| compound | case | theory | computed band gap [eV] | experiment |
|---|---|---|---|---|
| zinc telluride(110) surface | 13.1 Å film | PBE | 1.5 | bulk ZnTe (cubic, F-43m): band gap 2.2 eV (298 K) |